First-principles data

According to r2SCAN, the (110) facet of BaSi6N8 (Imm2, #44) (top layer a half layer of Ba, then N) has a change in distance of the outermost Ba atoms from the slab midplane on relaxation of -0.32 Å. At the r2SCAN+rVV10 level, the (111) surface of PbSe2 (C2/m) (ending in Se over Se and Pb) shows a change in distance of the outermost Se atoms from the slab midplane on relaxation of -0.05 Å. At the r2SCAN level, the (001) facet of MnIn2Zr2S6 (C2/m, #12) (top layer a half layer of In, then 3 S) shows a change in distance of the outermost In atoms from the slab midplane on relaxation of -0.39 Å. According to r2SCAN, the (11-21) facet of CaMn2As2 (P-3m1, #164) (top layer Mn, then As) has a change in distance of the outermost Mn atoms from the slab midplane on relaxation of -1.09 Å. At the r2SCAN level, the (001) facet of palladium silicide (P4/nmm, #129) (top layer Pd, then Si) shows a change in distance of the outermost Pd atoms from the slab midplane on relaxation of -0.18 Å. At the r2SCAN level, the (111) surface of L12 Mn3Ir (Pm-3m) (ending in Mn3Ir over Mn3Ir) shows a change in distance of the outermost Ir atoms from the slab midplane on relaxation of -0.12 Å. According to r2SCAN+rVV10, the (101) facet of Ba2MnS3 (Pnma, #62) (top layer Mn, then 2 S) has a change in distance of the outermost Mn atoms from the slab midplane on relaxation of -0.35 Å. According to r2SCAN+rVV10, the (101) surface of Sr2As (I4/mmm) (ending in half a plane of Sr over Sr and As) has a change in distance of the outermost Sr atoms from the slab midplane on relaxation of 0.95 Å. According to r2SCAN, the (100) facet of TaW (Fd-3m, #227) (top layer TaW, then TaW) has a change in distance of the outermost Ta atoms from the slab midplane on relaxation of -0.07 Å and a change in distance of the outermost W atoms from the slab midplane on relaxation of -0.26 Å. According to r2SCAN, the (010) facet of VRh (Cmmm, #65) (top layer Rh, then 2 V) has a change in distance of the outermost Rh atoms from the slab midplane on relaxation of -0.15 Å. At the r2SCAN level, the (111) facet of ZnSc2Se4 spinel (top layer a half layer of Sc, then Zn) shows a change in distance of the outermost Sc atoms from the slab midplane on relaxation of -0.47 Å. According to r2SCAN, the (101) surface of tetragonal Mn3Ge (I4/mmm) (ending in half a plane of Mn over Mn and Ge) has a change in distance of the outermost Mn atoms from the slab midplane on relaxation of 0.16 Å.